DFT results

According to PBEsol on rescaled r2SCAN geometries, the H-N interstitial pair in niobium (Im$\bar{3}$m, No. 229) (supercell, N$_{sites}$ = 108) (remark: not checked against measurements; the interaction reaches far, so further shells and periodic images may matter; only an order of magnitude, with no vibrational entropy) has a log10 of the equilibrium association constant K = [XY]/([X][Y]) in dilute solution at 100 °C (pair and free-solute concentrations per host atom) of 1.5 and a log10 of the equilibrium association constant K = [XY]/([X][Y]) in dilute solution at 400 °C (pair and free-solute concentrations per host atom) of 1.2.
At the RPBE on rescaled r2SCAN geometries level, the Al-F pair (Al on Ru's site and F off-centre on a vacant Ru site) in Ru (P63/mmc) (96-site supercell) (remark: not checked against measurements; may include binding to the vacancy beside F; the interaction reaches far, so further shells and periodic images may matter; only an order of magnitude, with no vibrational entropy) shows a log10 of the equilibrium association constant K = [XY]/([X][Y]) in dilute solution at 100 °C (pair and free-solute concentrations per host atom) of 10.4 and a log10 of the equilibrium association constant K = [XY]/([X][Y]) in dilute solution at 400 °C (pair and free-solute concentrations per host atom) of 6.1.